Formula & Space group & Case & Functional & Energy change on hydrolysis to give NH3 [eV per H₂O] \\
\hline
tetragonal MgGa2GeN4 & I-42m & anion: N & r²SCAN & -1.38 \\
tetragonal MgZrN2 & I4_1/amd & anion: N & r²SCAN & -1.71 \\